DFT results

Compound, Space group, Case, Theory, E_vac − E_F [eV], measured
monoclinic Sc3CO2(1 0 -1) surface, "C2/c, monoclinic", -, DFT (r2SCAN), 1.84, -
tetragonal SrPd2Zn2(1 0 2) surface, "I4/mmm, tetragonal", -, DFT (r2SCAN), 3.27, -
hcp Ti(10-11) surface, -, -, DFT (r2SCAN), 3.97, "Ti (hcp, P63/mmc): work function = 4.33 eV"
Li3MgAu2, C2/m, (10-1) surface, DFT (r2SCAN), 3.32, -